At the DFT-PBEsol level, Ca₃O₉Ti₂Zr [#164] shows a volume of 12.3 Å³/atom.
According to TASK, MoNb₃Ta₂W₆ [#71] has a density of states within about 0.4 eV of the Fermi level of 0.546 states/eV per atom.